Simulation summary

Formula & Symmetry & Theory & Remark & Incompressibility [GPa] \\
\hline
ZrTi3Ta2Ge4 & Amm2 & DFT (PBEsol) & - & 162 \\
Zr₂Ni₄InGa & P3̄m1 & MACE-MPA-0 (machine-learned potential) & - & 147 \\
Al₄Co₄Ni₄Cu₃Ag & Immm & MACE-MPA-0 (machine-learned potential) & - & 161 \\
CoCu3 & C2/m & MEAM (force field) & - & 162 \\
LaRhGa₃ & I4mm & PET-OMAD-S (machine-learned potential) & - & 87 \\
Fe₂Pt₃Al & Cmmm & DFT (PBEsol) & - & 222 \\
TiAg₂ & P6/mmm & EAM (force field) & - & 116 \\
PtAl₂In₂Ga & P4̄m2 & DFT (PBEsol) & - & 80 \\
Ti₃VRh₄ & I4/mmm & MACE-MPA-0 (machine-learned potential) & - & 188 \\
Cs₂K₂TeSe & Imma & PET-OMat-S (machine-learned potential) & - & 12 \\
Fe₆PtPdNi₂ & P4mm & DFT (PBEsol) & - & 204 \\
Ta₅Mo₂ & I4/mmm & DFT (PBEsol) & - & 226 \\
Pt5In3 & Pbam & DFT (PBEsol) & - & 191 \\
Lu₈C₃N & R3̄m & PET-MAD-S 1.6 (machine-learned potential) & - & 60 \\
Zr₃Ni₄Ge₄ & Immm & MACE-MPA-0 (machine-learned potential) & - & 159 \\
MoCo₂Cu & I4/mmm & SevenNet-l3i5 (machine-learned potential) & - & 250 \\
Ta₂BP & P6₃/mmc & DFT (PBEsol) & - & 236 \\
Ti2Se3 & R-3 & GFN1-xTB (tight binding) & doubtful: it relaxed to a cell whose proportions differ from the given one's by over 8% & 59 \\
CdSbO₂F & P2₁/m & SevenNet-0+D3(BJ) (machine-learned potential) & doubtful: the cell is unstable against strain in DFT & 52 \\
Ba₂MgZn₃Si₄ & P4̄m2 & PET-OMAD-S (machine-learned potential) & - & 60 \\
VMoSi₄ & Cmme & DFT (PBEsol) & - & 202 \\
HfTi₂Ge₂ & P4/mbm & DFT (PBEsol) & - & 141 \\
ScPdCu & Cmcm & DFT (PBEsol) & - & 128 \\
CsRb₂In₉ & I4̄m2 & PET-MAD-S 1.6 (machine-learned potential) & - & 26 \\
TiVIn & I4mm & DFT (PBEsol) & - & 126 \\
Cd₃Zn₂SeTe₄ & Imm2 & DFT (PBEsol) & - & 47 \\
Sc₅SiS₅ & C2/m & MACE-MPA-0 (machine-learned potential) & - & 72 \\
Al₆AsN₅ & P31m & DFT (PBEsol) & - & 167 \\
ZrNi₆Pt₂ & Immm & SevenNet-0 (machine-learned potential) & - & 190 \\
Y₄Lu₄C₃N & C2/m & PET-MAD-S 1.6 (machine-learned potential) & - & 58 \\
Nb₃MoRu₂ & Cmmm & DFT (PBEsol) & - & 250 \\
Pt₂Pd₉Cu & P4/mmm & DFT (PBEsol) & - & 216 \\